Simulation summary

| Formula | Symmetry | Method | Result |
|---|---|---|---|
| Mo1 Ta3 | Pmma | DFT (r2SCAN) | G 71.9 GPa; Young's modulus (Y) 194 GPa; Poisson's ratio ν 0.35; D_calc 15.3 g cm⁻³; K 219 GPa; universal elastic anisotropy index 0.19 |
| As3 Ba5 O12 S1 | P21/m | hybrid DFT (HSE06) | largest magnitude of the magnetisation integrated over one S-centred atomic sphere 0.77 μB |